Task: estimate the DFT-PBEsol result for HgS (P6$_3$mc) (+2.25% biaxial strain in the (0001) plane, other dimensions held).
Answer: elastic strain energy 10.23 meV/atom and average in-plane stress (tensile positive) 2.796 GPa

Task: estimate the SevenNet-0 (machine-learned potential) result for ThPd (Pnma) (+0.5% biaxial strain in the (001) plane).
Answer: elastic strain energy 0.210 meV/atom and average in-plane stress (tensile positive) 0.275 GPa

Task: estimate the rigid-ion Morse (force field) result for ZnSnO$_3$ (R32) (-2% biaxial strain in the (0001) plane).
Answer: elastic strain energy 9.128 meV/atom and average in-plane stress (tensile positive) -6.763 GPa

Q: What does DFT-PBE give for cubic LaAlO$_3$ (Pm$\bar{3}$m) (-4.5% uniaxial strain along [111])?
A: The elastic strain energy is 27.88 meV/atom and the uniaxial stress σ (positive in tension) is -18.48 GPa.